Computed values

TS1 for In–O bond cleavage in In(OH)2(H2O)-OIn(OH)2(H2O) (In2O3 cluster model) by aqueous HF2⁻, 3 further explicit waters, etchant at 1 mol/L, a path on which the metal first binds the new group; at this point: In-F forms and In-O breaks | B3LYP-D4/C-PCM | indium–oxygen separation along the bond to the leaving group 2.139 Å | magnitude of the unstable-mode frequency 116 cm-1 | incipient In–F bond length 2.584 Å | entering group–reaction centre–leaving group angle 80 deg